{"formula": "Cd2SeO5", "sg": "C2/c", "xc": "HSE", "computed band gap [eV]": 1.79}
{"formula": "antimony oxysulfide", "sg": "P4/nmm", "xc": "HSE06+D3", "computed band gap [eV]": 0.40}